DFT results

We ran r²SCAN on Ru3Ta (Pm-3m) and found that its volume is 14.6 Å^3/atom.

We ran GGA-PBEsol on NiCuCo (P3m1) and found that its volume is 10.7 Å^3/atom.

We ran PET-MAD-S 1.6+D3(BJ) (machine-learned potential) on Ca2SnZrO6 (Fm-3m) (at 15 GPa) and found that its volume is 12.4 Å^3/atom.

When ordered Al0.5Ga1.5O3 (R3) (+1.6% biaxial strain parallel to (10-10)) is calculated with GGA-PBEsol, the volume is 9.6 Å^3/atom.

When Fe2PtNi (P2/m) (-0.75% biaxial strain in the (001) plane) is calculated with GGA-PBE, the volume is 12.6 Å^3/atom.

When Hg3Cd2ZnS3Te3 (Cm) (+1% biaxial strain parallel to (001)) is calculated with PET-OMat-S (machine-learned potential), the volume is 30.8 Å^3/atom.

We ran GGA-PBEsol on delta-Al3Pd2 (+1.5% biaxial strain parallel to (11-20)) and found that its volume is 16.1 Å^3/atom.

We ran SevenNet-l3i5 (machine-learned potential) on Cd2HgZnTe4 (P3m1) (P3m1 order with 10% unlike pairs) and found that its volume is 34.9 Å^3/atom.